DFT (r2SCAN) predicts that the (101) surface plane of Nb3Co3CuInSn2 [Imm2] (NSP calculation) (remark: may be polar) has a γ_surf of 2.02 J/m2.
DFT (r2SCAN) predicts that the (10-11) surface of Mn2Au2OS3 [P-6m2] has a γ_surf of 0.43 J/m2.
DFT (r2SCAN) gives the (01-11) surface of Sc8Ti13C19 [P-3] a γ_surf of 2.03 J/m2.
r2SCAN+U+rVV10 gives the (100) surface plane of Cu9O8(O2) [P-1] a γ_surf of 0.48 J/m2.